Calculated properties

| formula | space group | case | functional | remark | result |
|---|---|---|---|---|---|
| ordered In0.2Ga0.6Al0.2N | R3m | - | GFN1-xTB (tight binding) | without LO-TO splitting | maximum zone-center phonon frequency (no LO-TO splitting) 545 cm^-1 |
| Al3B5C | Amm2 | +3% biaxial strain parallel to (001) | optB86b-vdW | - | DOS near EF (about ±0.2 eV) 0.183 states/eV per atom |
| SnGeRhVTe6 | - | sheet, +2.4% biaxial strain in its plane | CHGNet 0.3.0 (machine-learned potential) | - | strain energy 4.615 meV per atom; average in-plane stress σ2D (+ tensile, − compressive) 0.684 N/m |
| CaKBr2I | Pmma | - | DFT-PBE | without LO-TO splitting | maximum zone-center phonon frequency (no LO-TO splitting) 196 cm^-1 |
| Tl6Fe6Gd | Immm | - | PBE+U | - | average volume per atom 18.8 Å^3/atom |
| BeMg3Hg3S7 | R3m | - | PBEsol+D3(BJ) | - | average volume per atom 22.2 Å^3/atom |
| AlLaSc2O6 | R3 | under 9 GPa pressure | DFT-PBE | - | calculated Eg^dir 4.370 eV |
| ZnSnO3 | Pnma | - | SevenNet-l3i5 (machine-learned potential) | - | ΔE relative to R3c 40.21 meV per atom |
| ordered PdSe0.75S1.25 | R3 | - | MS2 | - | DOS near EF (about ±0.4 eV) 0.584 states/eV per atom |
| Al2Bi2As3Br3 | - | two-dimensional crystal | rVV10 | - | lattice parameter along the a axis 3.979 Å; unit cell dimension b 7.001 Å; ⟨dNN⟩ 2.534 Å; geometric thickness (center to center of the outermost atoms) 8.109 Å |
| BiY4AsO4 | C2/m | -1.5% uniaxial strain parallel to [010] | DFT-PBEsol | - | average volume per atom 18.6 Å^3/atom |
| Hf2CN | P4/mmm | - | PET-OMat-S (machine-learned potential) | - | isotropic shear modulus μ (Hill approximation) 175.6 GPa; Hill-averaged Young's modulus 426.1 GPa; second-order elastic constant C11 473.2 GPa; second-order elastic constant C12 162.7 GPa; second-order elastic constant C13 105.8 GPa; second-order elastic constant C33 534.9 GPa |
| PbCu2GeS4 | I-4 | -1.2% biaxial strain parallel to (001) | DFT-r2SCAN | - | strain along the (001) plane normal 1.631 % |
| ordered ZnS0.5Se0.5 | R3m | under 1 GPa pressure | DFT-PBE | - | mh* (harmonic average over directions) 0.304 m_e |
| ordered Hf0.25Zr0.5Ti0.25N | Pmm2 | +1.5% uniaxial strain parallel to [100] | DFT-PBE | - | average volume per atom 11.5 Å^3/atom |
| Pb2Mn3V3 | Pm | cell parameters taken from V3Mn3Sn2 | DFT-PBEsol | - | ⟨dNN⟩ 2.374 Å; average distance from the Pb site to its 12 nearest neighbors 2.784 Å |